First-principles data

DD-PBE0 on HSE06 geometries gives the N-Zn pair (N_O–Znᵢ) in wurtzite ZnO (charge +2, spin 1/2, about C1 symmetry, nucleus: Zn with 3 O at 1.85 to 2.20 Å, 1 N at 1.97 Å and 2 Zn at 2.48 to 2.67 Å, 1.97 Å from the atom with the most spin) (remark: the sign means little, as η is near 1) a zinc-67 nuclear quadrupole coupling constant (NQCC) of 38.2 MHz.